[PET-OMAD-S (machine-learned potential)] SnSiGe5C [Cm]: longitudinal acoustic velocity (polycrystalline average) = 4.987 km/s, aggregate shear-wave velocity V_S = 2.782 km/s, Debye temperature from elastic wave velocities = 338.0 K
[SevenNet-0 (machine-learned potential)] In2Y2Se3S3 [P1]: ΔE_f = -1.20 eV atom⁻¹
[r²SCAN] HgCd2MgO4 [Cmmm]: ΔE_f = -1.37 eV atom⁻¹
[PET-OMat-S (machine-learned potential)] AgMgRbTe2 [I-4m2], +0.5% uniaxial strain along [001]: V/N = 33.1 Å3/atom
[r²SCAN] Cd2RbCsAs2 [P4mm]: theoretical min. direct gap = 0.672 eV
[LDA] Al4WTi3 [C2/m]: V/N = 15.0 Å3/atom
[r2SCAN+D4] Cs2SiAsP [Ima2]: harmonic average of the effective mass of holes over crystal directions = 0.788 m_0
[GGA-PBEsol] zinc-blende CdS [F-43m], +1% biaxial strain in the (110) plane: ΔE vs. the undeformed cell = 1.172 meV/atom, half-trace of the in-plane stress tensor (compression negative) = 0.909 GPa
[PET-OMat-S (machine-learned potential)] CaAl2Ge2O8 [P-3] (remark: without LO-TO splitting): maximum zone-center phonon frequency (no LO-TO splitting) = 1037 cm^-1
[HSE] AgIn2Sc3Se8 [R3m]: wavenumber of the lowest-lying optical phonon at the Brillouin zone centre (negative if imaginary) = 46.14 cm^-1
[GGA-PBEsol] Ca5TeSe4 [Immm]: V/N = 26.4 Å3/atom
[revPBE0] CdMgSTe [Pmm2], -1.5% biaxial strain in the (001) plane: theoretical E_gap = 2.57 eV
[GGA-PBEsol] YLaRbKTe3S [Pm]: one-third of the trace of the high-frequency dielectric tensor = 6.216, directionally averaged long-wavelength refractive index = 2.493
[GGA-PBEsol] CuTaAl6 [P4/mmm]: V/N = 15.2 Å3/atom
[HSE12] IrSrLiH6 [F-43m]: theoretical min. direct gap = 5.205 eV
[r2SCAN+rVV10] r-BN [R3m], -1% uniaxial strain along [11-20]: ΔE vs. the undeformed cell = 2.568 meV/atom, uniaxial stress (tension positive) = -9.111 GPa
[GGA-PBEsol] Sn2CaBaTe4 [P2/m] (remark: without LO-TO splitting): maximum zone-center phonon frequency (no LO-TO splitting) = 157 cm^-1
[HISS+SOC] SnMoTe4 [Cm]: theoretical E_gap = 0.00 eV
[EV93] In5CuS4Se4 [P-42m]: theoretical min. direct gap = 0.685 eV
[vdW-DF2] half-Heusler PdZrGe [F-43m]: harmonic average of the effective mass of holes over crystal directions = 0.494 m_0
[mBEEF] K2PdF3Cl [Amm2]: V/N = 20.5 Å3/atom
[MACE-MPA-0 (machine-learned potential)] ZnPb3SeTe3 [Pm] (remark: without LO-TO splitting): maximum zone-center phonon frequency (no LO-TO splitting) = 184 cm^-1
[r²SCAN] MoCs2OBr5 [I4mm]: theoretical E_gap = 1.38 eV
[LDA] PdNi3O4 [Fmmm] (remark: doubtful: it includes the strain energy of another functional's geometry): enthalpy of mixing ΔH_mix from the P42/mmc end members PdO and NiO = 9.304 meV/atom